Computed values

Compound & Space group & Case & Functional & Remark & Result \\
\hline
α-GaN & - & B$_\text{Ga}$–S$_\text{N}$, charge +1, Cs symmetry, local vibrational mode: the 8th highest of 8, mostly of atoms other than the defect's B, in a phonon gap & DFT (r2SCAN) & - & share of the mode's kinetic energy (on an S 2.09 Å from the defect's B) 0.72; share of the mode's kinetic energy (on a nearby Ga, the higher in share of 2 such) 0.10; share of the mode's kinetic energy (on a nearby Ga, the lower in share of 2 such) 0.08 \\
3C-SiC & F-43m & vacancy of C next to interstitial H, 3C polytype, charge +1, Cs but nearly C2v symmetry, local vibrational mode: the highest of 2, mainly a stretch of Si-H & DFT (r2SCAN) & - & share of the mode's kinetic energy (on the defect's H) 0.94; angle of the motion from a ⟨110⟩ direction (for the defect's H) 10 degrees \\
zinc-blende InP & F$\bar{4}$3m & O$_\text{P}$–P$_\text{In}$, charge +1, C3v symmetry, local vibrational mode: the 6th highest of 7 found about its light atoms, in a phonon gap & DFT (r2SCAN) & further local modes may be missing & share of the mode's kinetic energy (on an In 2.17 Å from the defect's O, the 3rd highest in share of 3 such) 0.02; angle of the motion from a ⟨111⟩ direction (for the defect's P) 2 degrees \\